Simulation summary

[HSE06] cobalt telluride (CoTe5) [P2/m, monoclinic], under 1 GPa (remark: doubtful): N(E) within ~0.2 eV of EF = 0.495 states/eV per atom
[HSE06] BaPd3Ga2 intermetallic [P6/mmm, hexagonal]: mean atomic volume = 19 Å³ per atom
[PBEsol] vanadium bismuth telluride (VBiTe) [Pmn2_1, orthorhombic] (remark: not the ground state): mean atomic volume = 24 Å³ per atom
[r2SCAN] cesium thallium titanium fluoride (CsTlTiF6) [P312, trigonal]: density = 4.126 g/cm3, average nearest-neighbor distance = 2.102 Å, lattice parameter along the a axis = 6.453 Å, mean distance d_avg of the 6 nearest atoms from the Ti site = 1.879 Å
[PBEsol] Al2GaPAs2 [I-4m2, tetragonal]: formation enthalpy = -0.4 eV per atom
[PET-OMat-S (machine-learned potential)] Ni5Ag [P4/mmm]: mean atomic volume = 12 Å³ per atom
[PBEsol] sodium lanthanum telluride (NaLaTe2) [R3m, rhombohedral]: mean atomic volume = 34 Å³ per atom
[LDA] beta-GaS [P6_3/mmc, hexagonal], -0.75% [0001] uniaxial strain: theoretical bandgap energy = 1.2 eV [expt.: unstrained GaS (P63/mmc): band gap = 2.5 eV]
[r2SCAN] Sc2TiRh3 intermetallic [P4/mmm, tetragonal]: mean atomic volume = 16 Å³ per atom
[vdW-DF-C09] SnRbCsBrCl3I2 [C2, monoclinic]: formation enthalpy = -1.7 eV per atom
[r2SCAN] BaSr2CaTe4 [P2/m]: mean atomic volume = 38 Å³ per atom
[GAM] Ge3N4 [P31c, trigonal] (remark: doubtful: it includes the strain energy of another functional's geometry): formation enthalpy = 0.1 eV per atom [expt.: Ge3N4 (phase not stated): formation enthalpy = -61.9 kJ/mol (298 K)]